Computed values

Calculations on one Ne atom in normal-density amorphous SiO₂ generated by bond switching (most favorable site in one cell, center to nearest glass atom 2.83 Å before insertion, shortest contact after insertion 2.85 Å for Ne–O, no thermal motion) with r2SCAN+rVV10 (remark: the glass is a bond-switching model) yield a highest harmonic frequency of the guest (host atoms fixed) of 90 1/cm, a harmonic wavenumber ν̃ of the 2nd highest guest mode in a rigid glass matrix of 50 1/cm and a 3rd highest harmonic vibrational wavenumber of the guest in the rigid glass of 40 1/cm.